Calculated properties

DFT-PBEsol predicts that a film with its surfaces parallel to the (110) planes of Sc2ZrZn (about 9 Å thick (on the ordered crystal's own axes), with Y for the outermost Sc) has a mean distance to the nearest neighbour of 2.865 Å, a height between the outermost atoms of 7.398 Å and a distance from a replaced site to the nearest atom of the rest of the film of 2.940 Å.

HISS predicts that Rb2NaMnF6(100) surface (space group I4/mmm) (5.9 Å film) has a net magnetic moment of 0.40 μB/atom.

HSEsol gives Hf2Nb2Zn(110) surface (space group I4/mmm) (7.0 Å film) a density of states within about 0.2 eV of the Fermi level of 0.569 states/eV per atom.

r2SCAN+SOC gives Rh2In3(0001) surface (space group P-3m1) (5.5 Å film) a density of states within about 0.2 eV of the Fermi level of 0.455 states/eV per atom.

DFT-HSE06 gives Au4In2SnSb(100) surface (space group I4/mmm) (11.2 Å film) a work function of 4.22 eV.

DFT-HSE06 gives Al6P2As3Sb (space group Pm) a lattice constant a of 5.679 Å, a lattice constant b of 4.023 Å and a lattice constant c of 12.10 Å.

PET-OMAD-S (machine-learned potential) predicts that the neutral point defect Va_As in Ti3AsN (space group Cmcm) (30-atom cell, from the pure elements) has a formation energy of 3.25 eV.

r2SCAN+SOC gives ThTlTe2Br (space group P21/m) a theoretical band gap of 1.69 eV.

HSEsol+SOC gives GaAlSb2(100) surface (space group Pmn2_1) (17.3 Å film) an ionization energy of 4.86 eV.

r2SCAN+rVV10 gives the (001) surface of MnB (space group Cmcm) (17.6 Å film) a net magnetic moment of 1.09 μB/atom.

DFT-HSE06 predicts that Hf7Zr3 (space group Immm) (remark: doubtful: it includes the strain energy of another functional's geometry) has a formation energy of 0.07 eV/atom.

DFT-r2SCAN gives the point defect Bi_W (site 3 of 3) in HfW3N2 (space group P4mm) (16.7% Bi) a density of states within about 0.4 eV of the Fermi level of 0.366 states/eV per atom.

DFT-r2SCAN gives the point defect Zn_Ag in La4Au3Ag (space group Pm) (1 in 4) a lattice constant a of 5.960 Å, a lattice constant b of 4.872 Å, a lattice constant c of 7.651 Å, a mean distance from the doped site to its 9 nearest neighbours of 3.161 Å and a change in volume per atom of -0.275 %.

DFT-PBEsol gives Mg2Pb2SnS5 (space group R-3m) a formation energy of -0.86 eV/atom.

HSE12s predicts that YRhBi2 (space group C2/m) has a density of states within about 0.2 eV of the Fermi level of 0.551 states/eV per atom.

MS-PBEl gives the neutral point defect Va_Ga (site 6 of 7) in Ga7N2P3As2 (space group P1) (28-atom cell) (remark: doubtful: the moment doesn't fit the electron count, so bands are partly filled on this k-mesh) a net spin moment of the cell of 0.538 μB and a largest spin moment on one atom of 0.153 μB.

r2SCAN+rVV10 gives Zn substituting for Fe in FeGe2 (space group I4/mcm) (1 in 8) a density of states within about 0.4 eV of the Fermi level of 0.365 states/eV per atom, a spin polarisation near the Fermi level of 0.98 %, a net spin moment of the cell of 10.41 μB and a largest spin moment on one atom of 2.194 μB.

DFT-HSE06 gives Al8N2P4SbAs (space group Fmm2) a theoretical band gap of 0.82 eV.

DFT-PBEsol gives the neutral point defect Mn_Ca in a sheet of Ca2MnI6 (36-atom cell) a net spin moment of the cell of 25 μB and a largest spin moment on one atom of 4.519 μB.

DFT-r2SCAN gives Au substituting for Cu (next to 3 Ca and 6 Mg) in CaMgCu (space group P31m) (1 in 18) a density of states within about 0.4 eV of the Fermi level of 0.570 states/eV per atom.

DFT-PBEsol predicts that the neutral point defect Va_Au in BaCaAu2Sb2 (space group P-3m1) (24-atom cell, from the pure elements) has a formation energy of 0.73 eV.

DFT-PBEsol predicts that Sr substituting for Mg in Ba2MgIrO6 (space group Fm-3m) (1 in 4) (remark: not the ground state; doubtful) has a density of states within about 0.4 eV of the Fermi level of 0.635 states/eV per atom, a largest spin moment on one atom of 0.000 μB and a spin polarisation near the Fermi level of 8.51 %.

DFT-r2SCAN gives a film with its surfaces parallel to the (101) planes of Au2In (about 9 Å thick, with Cu for the outermost In) a theoretical band gap of 0.00 eV.

DFT-r2SCAN gives LaCu2GeSi (space group I4mm) a lattice constant a of 4.187 Å and a lattice constant c of 10.01 Å.

DFT-r2SCAN gives Zr2Ag2InSn3 (space group Fmmm) a density of 8.506 g/cm³, a mean distance to the nearest neighbour of 3.042 Å, a lattice constant a of 8.259 Å, a lattice constant b of 8.936 Å, a lattice constant c of 9.196 Å and a mean distance from In to its 12 nearest neighbours of 3.113 Å.

r2SCAN+SOC predicts that Hf2ZrCN2 (space group Immm) has a formation energy of -1.70 eV/atom.

DFT-PBEsol gives the point defect Mn_Ni (next to 6 Co, 4 Cr and 2 Ni) in Cr2Co3Ni3 (space group Pmmm) (1 in 12) (remark: doubtful) a substitution energy of -0.13 eV.

SevenNet-l3i5 (machine-learned potential) gives the point defect P_Se in YAgSSe (space group P2_1) (1 in 8) a substitution energy of 1.62 eV.

DFT-r2SCAN gives the point defect Zn_Si in Rh5Ge2Si (space group Pbam) (1 in 4) a lattice constant a of 5.378 Å, a lattice constant b of 10.23 Å, a lattice constant c of 3.996 Å, a mean distance from the doped site to its 8 nearest neighbours of 2.545 Å and a change in volume per atom of -0.431 %.

DFT-PBEsol gives the point defect Cd_Al in InAlPAs (space group I2_12_12_1) (1 in 8) a substitution energy of 1.58 eV.

DFT-HSE06 predicts that SrAlSiH(11-20) surface (space group P3m1) (16.8 Å film) has a distance between the film's outermost nuclei of 17.04 Å and a shortest distance between two atoms of 1.656 Å.

DFT-r2SCAN gives MgPt5Ag2(100) surface (space group I4/mmm) (5.9 Å film) a mean distance to the nearest neighbour of 2.723 Å, a distance between the film's outermost nuclei of 4.208 Å and a shortest distance between two atoms of 2.645 Å.